First-principles data

At the GW (G₀W₀@HSE06) level, SrBi2O4 (space group R-3m) (+4.5% uniaxial strain along [11-20]) shows a theoretical band gap of 3.4 eV. At the HSE level, Ti$_3$VC$_2$N$_2$ (space group No. 166) shows a theoretical band gap of 0.0 eV. According to HSE, LaScGa2 (space group P4/mmm) (+1% uniaxial strain along [001]) has a theoretical band gap of 0.0 eV. At the HSE level, HfNb$_2$CN$_2$ (space group No. 71) (at the lattice parameters of HfZr$_2$CN$_2$) shows a theoretical band gap of 0.0 eV. According to r²SCAN, TiNiB (space group No. 63) has a theoretical band gap of 0.0 eV. According to r²SCAN, ZnGa$_2$ZrN$_4$ (space group No. 82) has a theoretical band gap of 2.9 eV. According to DFT-LDA, Be$_4$TeS$_3$ (space group No. 6) has a theoretical band gap of 2.7 eV. According to HSE, V$_3$Ag$_2$ (space group No. 139) has a theoretical band gap of 0.0 eV.